Simulation summary

We ran DFT-r2SCAN on TaSbO5 (space group P1) (P1 order with 33% unlike pairs) and found that its configurational energy (Pm ordering taken as zero) is -14.51 meV per atom.
We ran PBE+D3(BJ) on Bi3SbTe6 (space group R-3m) and found that its configurational energy (Pm ordering taken as zero) is -0.037 meV per atom.
When Ge4SSe3 (space group Cc) is calculated with PET-MAD-S 1.6 (machine-learned potential) (remark: doubtful: it includes the strain energy of another functional's geometry), the configurational energy (Pm ordering taken as zero) is -0.857 meV per atom.